When FeCoNi$_3$(11-20) surface (space group R3m) (d$_{slab}$ = 4.9 Å) is calculated with MEAM (force field), the γ$_{surf}$ is 2.08 J m-2.
We ran HSE06 on MgAuZn$_2$(100) surface (space group I4/mmm) (d$_{slab}$ = 6.0 Å) (remark: doubtful) and found that its DOS within ~0.2 eV of E$_F$ is 0.354 states/eV per atom.
We ran r2SCAN on a film, in (010) orientation, of MgLa$_2$IrO$_6$ (ca. 8 Å thick) and found that its net magnetization is 0.10 μB per atom.
When S substituting for As in CuGa3As2Te2 (space group P-4m2) (1 in 8) is calculated with r2SCAN, the unit-cell edge length a is 4.141 Å, the cell length c is 11.71 Å, the mean dopant–neighbour distance over the 4 closest atoms is 2.496 Å and the atomic volume change ΔΩ/Ω$_0$ is 0.478 %.
When the (100) surface of Y2Rh2Zn (space group C2/c) (14.3 Å film) is calculated with HSE06 (remark: doubtful: it includes the strain energy of another functional's geometry), the γ$_{surf}$ is 1.35 J m-2.
We ran r2SCAN on a neutral Ti-site vacancy (site 3 of 5) in HfTi$_5$V$_2$N$_4$ (space group Pm) (36-atom supercell) and found that its mean radial shift ⟨Δr⟩ of the defect's first neighbours (negative if inward) is 0.010 Å and its maximum host-atom displacement Δr$_{max}$ is 0.114 Å.
We ran r2SCAN+rVV10 on CsKNiCl$_5$ (space group Imm2) and found that its average electron effective mass is 2.47 m_0.
We ran r2SCAN on In$_2$Ga$_2$Al$_2$AsSb$_5$ (space group P1) and found that its orientationally averaged effective hole mass (harmonic average) is 0.109 m_0 and its formation energy referenced to the C2 phases of Ga$_4$Al$_2$AsSb$_5$ and In$_4$Al$_2$AsSb$_5$ is 9.569 meV/atom.
When LaMn$_2$GeSi(100) surface (space group I4mm) (d$_{slab}$ = 4.0 Å) is calculated with PBEsol, the net magnetization is 1.01 μB per atom.
We ran LDA on TiNi$_5$(010) surface (space group Cmmm) (d$_{slab}$ = 10.5 Å) and found that its DOS within ~0.2 eV of E$_F$ is 1.183 states/eV per atom.
We ran PBEsol on Mo$_2$P$_3$As(010) surface (space group Cm) (d$_{slab}$ = 7.9 Å) and found that its γ$_{surf}$ is 2.46 J m-2.
When Pb$_4$SnS$_4$Se (space group C2/m) is calculated with r2SCAN, the unit-cell edge length a is 7.328 Å, the unit cell dimension b is 4.231 Å and the cell length c is 17.44 Å.
We ran PET-OMAD-S (machine-learned potential) on HfNb5Pd4Al6 (space group Amm2) and found that its largest normal-mode wavenumber at the simulation cell's Brillouin-zone center is 354.7 1/cm and its formation energy referenced to the P-62m phases of Hf$_3$Pd$_2$Al$_3$ and Nb$_3$Pd$_2$Al$_3$ is 5.228 meV/atom.
When a neutral S antisite on the Se site (site 3 of 7) in Sn$_2$Pt$_3$S$_3$Se$_7$ (space group P3m1) (45-atom supercell) is calculated with HSE06, the DOS within ~0.4 eV of E$_F$ is 0.069 states/eV per atom.
We ran r2SCAN+rVV10 on FeBi$_2$HfO$_6$(010) surface (space group P2$_1$/c) (d$_{slab}$ = 12.0 Å) (remark: doubtful: it includes the strain energy of another functional's geometry) and found that its γ$_{surf}$ is 1.04 J m-2.
We ran r2SCAN+D4 on the (010) surface of CsRbAuP (space group Ama2) (19.0 Å film) and found that its γ$_{surf}$ is 0.54 J m-2.
When Si-site vanadium in Sn$_6$SiO$_8$ (space group F-43m) (1 of 4 replaced) is calculated with HSE06 (remark: doubtful: a missing or small moment may come from starting with too little spin, or none), the substitution energy E$_{sub}$ is 2.09 eV.
We ran MACE-MPA-0 (machine-learned potential) on a neutral Co antisite on the Fe site (next to 2 Co, 6 Fe, 2 Mn and 2 Pt) in MnFe$_3$Co$_3$Pt (space group P4mm) (32-atom simulation cell, with respect to the elemental phases) (remark: not the ground state) and found that its defect formation enthalpy ΔH$_f$ is -0.12 eV.
When La$_2$NiPdZn (space group Cm) is calculated with PBEsol, the B$_0$ is 83 GPa.
We ran HSE06 on a neutral Sn-site vacancy in a sheet of MgSnAt$_4$ (36-atom supercell) and found that its conduction band minimum below the vacuum level is 5.76 eV.
When Se-site P (site 5 of 5) in Hf$_3$ZrSe$_5$Te$_3$ (space group Cm) (20% P doping) is calculated with HSE06+D3(BJ), the calculated HOMO-LUMO energy gap ΔE$_{HL}$ is 0.000 eV.
When BeZn$_4$Se$_3$Te$_2$(100) surface (space group Imm2) (d$_{slab}$ = 6.1 Å) is calculated with MS-PBEl (remark: doubtful: it includes the strain energy of another functional's geometry), the γ$_{surf}$ is 0.28 J m-2.
We ran HLE17 on Hf-site La in Hf$_2$TiGeO$_8$ (space group P2/m) (1 of 4 replaced) and found that its net spin magnetisation per cell is 1 μB and its largest on-site spin moment is 0.795 μB.
When LaAuO(11-20) surface (space group R-3m) (d$_{slab}$ = 10.1 Å) is calculated with HSE06, the conduction band minimum below the vacuum level is 2.63 eV.